Computed values

An O atom (bonded to 2 In and 1 Ga; 1.91 Å from the defect) at interstitial H (charge -1; as a hydroxyl; nearest metals In at 2.4 Å, In at 2.7 Å, In at 2.8 Å, Ga at 2.9 Å and In at 3.4 Å) in a-InGaZnO (In:Ga:Zn = 10:1:1) was studied in HSE06 on r2SCAN geometries (remark: such values missed their lab check; a learned potential made the glass; the structure isn't a minimum in HSE06; it may ionize in a larger cell; metals trap two of the electrons, and in HSE06 such forms are almost never as stable as charge +1; includes a lasting rearrangement of the glass), where its quadrupole coupling C_Q of ¹⁷O equals 5.59 MHz.
gaseous AsH2(OSiMe3) (name: (trimethylsiloxy)arsine) was studied in G0W0@ωB97X-D3(BJ)//ωB97X-D3(BJ), where its binding energy of occupied level 7 (counted from the highest, with levels of like energy grouped) equals 13.5 eV, its binding energy of occupied level 8 (counted from the highest, with levels of like energy grouped) equals 14.0 eV, its binding energy of occupied level 9 (counted from the highest, with levels of like energy grouped) equals 14.3 eV, its binding energy of occupied level 10 (counted from the highest, with levels of like energy grouped) equals 14.7 eV and its binding energy of occupied level 11 (counted from the highest, with levels of like energy grouped) equals 16.4 eV.
the gas-phase oxidative addition MoCp2 + GeH4 → MoH(GeH3)Cp2 was studied in r2SCAN-D4//ωB97X-D3(BJ) (remark: the same calculation in ωB97M-V missed its lab check on transition metals' reaction enthalpies), where its reaction enthalpy at 298 K equals -149.9 kJ/mol.
Within LAK with a full core hole on r2SCAN geometries, an O atom (neighbours Ga at 1.83 Å (which has 4 O), Zn at 1.86 Å (4 O), In at 2.17 Å (6 O); 2.95 Å from the defect) at an O vacancy (charge 0; the missing O was bonded to 2 In and 1 Zn; nearest metals In at 1.6 Å, In at 2.3 Å, Ga at 2.8 Å, Zn at 2.9 Å and Ga at 3.4 Å) in amorphous In-Ga-Zn oxide (In:Ga:Zn = 3:2:1) (1 eV broadening, energy scale calibrated to ZnO's measured peak) (remark: such values missed their lab check; a learned potential made the glass) is found to have an onset of the O K-edge absorption (where the cross-section reaches 0.25 Mb) of 532.12 eV, a centroid of the O K-edge absorption (over 528 to 548 eV) of 538.47 eV, a peak energy of the O K-edge absorption (1st of 4 peaks) of 534.6 eV, a peak energy of the O K-edge absorption (2nd of 4 peaks) of 538.2 eV, a peak energy of the O K-edge absorption (3rd of 4 peaks) of 542.4 eV and a peak energy of the O K-edge absorption (4th of 4 peaks) of 546.0 eV.
An O atom (bonded to 4 In; 3.61 Å from the defect) at an O vacancy (charge +2; the missing O was bonded to 4 In; nearest metals In at 2.2 Å, In at 2.5 Å, In at 2.6 Å, In at 2.7 Å and In at 3.1 Å) in amorphous In-Ga-Zn oxide (In:Ga:Zn = 3:1:1) was studied in r2SCAN (remark: such values missed their lab check; a learned potential made the glass), where its quadrupole coupling C_Q of ¹⁷O equals -4.14 MHz and its field-gradient asymmetry η equals 0.52.
Ir on Ga's site in zinc-blende GaAs in F-43m (charge 0, spin 1, about Cs symmetry, nucleus: As with 4 Ga at 2.45 to 2.46 Å, 6.19 Å from the atom with the most spin, mean of 4 alike) was studied in HSE06 (remark: the ground state is unsure; the isotropic part lacks core polarization; in a test radical the isotropic part was over 25% off the all-electron value), where its principal ⁷⁵As hyperfine value (smallest in size) equals 27.2 MHz, its principal ⁷⁵As hyperfine value (middle in size) equals 27.8 MHz and its principal ⁷⁵As hyperfine value (largest in size) equals 37.7 MHz.
Os migration by the vacancy mechanism in Ta2N in P-31m (on Ta's site, paired with a vacancy of Ta, rich limits set by the pure elements or spontaneous vacancies, ignoring other compounds) was studied in PBEsol on r2SCAN geometries (remark: the same calculation in r2SCAN missed its lab check; diffusion in real samples may be far faster), where its activation energy of diffusion with equilibrium vacancies (Ta-rich) equals 5.71 eV and its activation energy of diffusion with equilibrium vacancies (N-rich) equals 4.12 eV.
The N_O–Al_In complex in c-diindium trioxide (charge 0, C1 symmetry, local vibrational mode: the 3rd highest of 3, in a phonon gap) was studied in HSE06 at r2SCAN's lattice (remark: its lab check passed, but had no case like this), where its harmonic wavenumber equals 272 cm-1.
Pd on Zr's site in monoclinic ZrO2 in P21/c (net spin 0 μB at charge -2 and 1 μB at charge -3) was studied in HSE06 (remark: the host also self-traps holes; such barriers missed their lab check, and real ones can be far lower), where its classical capture barrier from the configuration-coordinate curves (hole capture at charge -3) equals 1.86 eV and its Marcus capture barrier (hole capture at charge -3) equals 1.66 eV.
The band of the skeletal bend at N bonded to two C, Ru and Ta (mixed with the Ta-N stretch of N bonded to two C, Ru and Ta; rock of CH3 bonded to N; the higher in wavenumber of 2 such; 2 modes per cell) at the reacting site after the step Ta(NMe2)5 → Ta(NMe2)4* + NMe2* on pristine Ru(0001) (A_cell = 1.0 nm²) was studied in rev-vdW-DF2 (remark: not checked against measurements; the product may have lower forms), where its infrared intensity (per cell, field normal to the surface) equals 0.3 km/mol.
Within LC-ωPBE-D3(BJ)/SMD//B3LYP-D4, neutral Si–N bond hydrolysis in SiF3–NHSi(CH3)3 (SiCN cluster model) in water (microsolvated by 3 additional waters, in pure water, associative channel) (remark: this method missed its lab check; in ωB97M-V/SMD it lies below a neighboring minimum, so is no barrier from that side) is found to have a Gibbs energy of the second transition state relative to the separated reactants (H transfer, 25 °C) of 21.3 kJ/mol and a Gibbs energy of the third transition state relative to the separated reactants (H transfer, 25 °C) of 15.5 kJ/mol.
Pd adatom on a freestanding GaS monolayer was studied in r2SCAN+rVV10 with spin–orbit coupling (remark: the same atoms are lower as another defect; an unsure charge correction; such values missed their lab check), where its transition level above valence band (-1/-2) equals 3.13 eV, its transition level below conduction band (-1/-2) equals -0.33 eV and its transition level relative to the vacuum level (-1/-2) equals -3.36 eV.
Pd on Al's site in GaAl3P4 in P-43m (an ordered alloy) was studied in DD-RSH-CAM (remark: a charge may not be stable), where its highest stable charge equals 2 e.
thermal atomic layer deposition of Al3Sc on Al/Sc-terminated Al3Sc(111) using Sc(Me-amd)3 followed by Al(CH3)2Cl and then H2 (doses: 10 Pa for 2 s then 100 Pa for 10 s then 100 Pa for 10 s, with 5 s purges, Me-amd: N,N'-dimethylacetamidinate) was studied in a mean-field microkinetic model on optB88-vdW//rev-vdW-DF2 (worse than guessing on published processes) (remark: this model missed its lab check; the precursor already loosens a ligand as it lands; the model has no sink for the precursor's carbon, so any that stays limits growth; saturation is unsure, as dense layers rebuild the surface; no growth of Al3Sc, with solid AlN favoured; that may be false, as this functional puts deposition too far uphill), where its net Al growth per cycle (200 °C) equals 0.00 atoms/nm².
Within HSE06, N on O's site near the interface of amorphous Al2O3 on ZnO(11-20) (distance from interface 1 into the ZnO: 2.3 Å) (remark: one site in one model; shallow levels aren't counted; a more oxidized form may be more stable) is found to have a stable charge with the Fermi level at the VBM of ZnO of 3 e and a stable charge with the Fermi level at the CBM of ZnO of -1 e.
an extra hydrogen atom in an interstitial position near the Al2O3/SiC(0001) boundary (4H polytype) (2.4 Å into the amorphous Al2O3 from interface 2, the C face, (000-1), of 4H-SiC against Al2O3, bonded to 1 O at charge +1, bonded to 2 Al at charge -1, Fermi level at the VBM of 4H-SiC, against H2 molecules) was studied in HSE06 (remark: one site in one model; the H stays a proton, with its electrons on the stack's own atoms; not checked against measurements), where its formation energy (charge 0) equals 2.43 eV.
a shorted capacitor of polar (Pca21) Hf0.5Zr0.5O2 (001) between Ti-ended TiN(111) electrodes (8 cation planes thick, ordered alloy, rock-salt TiN strained to fit the film, abrupt single-domain model, polarization counted from cubic fluorite, with 1/2 F added for each outermost cation at its top interface) was studied in PBEsol on r2SCAN+rVV10 geometries (remark: not checked against measurements; sensitive to spin), where its difference between the polarities in the two interfaces' mean electron barrier (polarized up minus down) equals 0.28 eV.
Within r2SCAN ΔSCF on HSE06 geometries, an O atom (bonded to 3 Al at 1.73 to 2.06 Å; 4.7 Å from the defect's centre; 4.2 Å into the amorphous Al2O3 from the other interface) at an O vacancy (charge 0; 3.3 Å into the amorphous Al2O3 from the interface) in a stack of Al2O3 on In3GaZn2O8 (both amorphous) (remark: atoms' shifts narrowly missed their lab check; one small model of the interface) is found to have a core-level O 1s binding-energy shift (relative to the mean line inside the amorphous Al2O3 without the defect) of -0.58 eV.
the surface reaction AlI3* → AlI2* + I* on the (110) face of NiAl with mixed Al–Ni termination and 2.4 preadsorbed OCH(CH3)CH2N(CH3)2 per nm² (1.64 nm² cell, dmap: 1-dimethylamino-2-propoxide) was studied in harmonic transition-state theory on RPBE//rev-vdW-DF2 (remark: it may split as it lands; the layer has a lower arrangement that the search missed; the saddle has no imaginary mode on a rigid slab; may be too fast, as any rise to the separated fragments isn't counted; the reactant is unbound in this method, so this means little), where its log10 of the forward rate constant in s⁻¹ (200 °C) equals 8.9, its log10 of the forward rate constant in s⁻¹ (300 °C) equals 9.5 and its log10 of the forward rate constant in s⁻¹ (400 °C) equals 9.9.
The reaction Al-N + NH3 → Al-NH2 + H-N of one molecule with one Al-N bond in non-crystalline Al3O3N (final state for a typical Al–N bond (1.91 Å), Al coordinated by 1 O and 3 N, leaving N coordinated by 4 Al, angles to the bond 87°, 113° and 114°) was studied in r2SCAN+rVV10 (remark: a learned potential made the glass; other bonds change too; the attacked bond doesn't fully break), where its distance from the attacked Al to the leaving N equals 2.06 Å, its distance from the attacked Al to the molecule's N equals 1.93 Å, its distance from the molecule's N to the transferred H equals 3.45 Å and its distance from the leaving N to the transferred H equals 1.05 Å.
Within r2SCAN+rVV10, a surface Mo atom (bonded to 10 Mo, and to Cl of the adsorbate; level with the adsorbate-free surface's top heavy atom; one of 6 alike) beside reacted SiMeCl3 (split into CH3Si (on Mo) and 3 × Cl (on Mo)) on bare Mo(110) surface (coverage 0.89 × 10¹⁴ cm⁻²) (remark: other products may be lower) is found to have a shortest bond length Mo-Mo of 2.64 Å, a longest bond length Mo-Mo of 3.16 Å and a bond length Mo-Cl (to the adsorbate) of 2.55 Å.
The Co impurity on the (100) surface of copper in No. 225 (Co atom adsorbed at the step, Co–Co spacing 7.6 Å along it, steps running along [011] between 11.4 Å terraces on non-reconstructed vicinal (9 -1 1)) was studied in LDA on rescaled PBEsol geometries, where its magnetic moment of Co equals 1.7 μB.
Within DD-PBE0 on HSE06 geometries, the Ca_Y–Al_Y complex in cubic yttrium sesquioxide (charge 0, spin 1/2, on the Y site with 6 O at a mean 2.28 Å and the Y site with 6 O at a mean 2.28 Å, about C1 symmetry, nucleus: Ca with 6 O at 2.33 to 2.55 Å, part of the defect, 2.37 Å from the atom with the most spin) (remark: a lower, rearranged state exists) is found to have a quadrupole coupling eQVzz/h of ⁴³Ca of -4.27 MHz and a net spin on the atom (in its Voronoi cell) of -0.004 electrons.
A Co atom (in C5H5Co; bonded to 5 C, and to 4 W of the surface) of the adsorbed product of the step Co(C5H5)(CO)* → Co(C5H5)* + CO* (earlier: CoCp(CO)2 dissociates at its bond to CO) on bare W(110) (coverage 0.88 per nm²) was studied in RPBE ΔSCF on r2SCAN+rVV10 geometries (remark: not checked against measurements; the product may have lower forms; less sure for a transition metal in a compound), where its core-level Co 2p3/2 binding-energy shift (relative to Co bonded to 7 C in gaseous CoCp(CO)2, after adding the adsorbate-free surface's work function) equals -2.89 eV.